DFT results

We ran optB88-vdW//r²SCAN+rVV10 on the reaction [CH3O3S]* + HfCl4 → Cl* + [CH3O3S]HfCl3 at a full inhibitor layer of methanesulfonic acid (bound by MeSO3H + OH* → CH3SO3* + H2O; 3.4 per nm²) on amorphous SiO2 with 4.1 OH per nm² (1.45 nm² cell) (remark: not checked against measurements; one patch of a glass that a learned potential made; the slab has a lower form) and found that its transition-state energy (relative to the separated reactants) is -0.02 eV, its activation barrier (from the adsorbed state) is 1.25 eV, its reaction energy (from the separated reactants to the adsorbed products) is -0.80 eV and its reaction energy (from the separated reactants to the separated products) is 0.59 eV.